formula & system & theory & remark & Fermi level above the 4H-SiC VBM at which charge states 0 and -1 have equal formation energy [eV] \\
\hline
extra O atom at the dangling bond of a Si atom bound to three C atoms near the interface of SiO$_2$ on the (0001) and (000-1) faces of 4H-SiC & in the 4H-SiC, 0.8 Å away from interface 1 with SiO$_2$, Si face (0001) & hybrid DFT (HSE06) & one site in one model; a metastable level; a lower structure may be missing; the passivant also bonds to other atoms; this method missed its lab check & 0.38 \\